r2SCAN+D3(BJ) predicts that L12 TaRh3 [Pm-3m] has a near-Fermi-level density of states (DOS, window half-width ≈ 0.2 eV) of 0.478 states/eV per atom and an average v_F of 5.684 10⁵ m/s. HSE06 predicts that Ag4CuIn [P3m1] has a near-Fermi-level density of states (DOS, window half-width ≈ 0.2 eV) of 0.232 states/eV per atom. HSE06 predicts that a (110) film of Ta3W (about 9 Å thick) has a near-Fermi-level density of states (DOS, window half-width ≈ 0.2 eV) of 0.786 states/eV per atom. LDA gives the (001) K2NiF4-type Sr2RuO4 surface (12.7-Å-thick slab) a near-Fermi-level density of states (DOS, window half-width ≈ 0.2 eV) of 0.473 states/eV per atom.